Crystal & Case & Method & Work function [eV] \\
\hline
MgY3N & (10-10) film, about 8 Å thick ({211} on the underlying cubic axes), with La for the outermost Y & SOGGA & 2.59 \\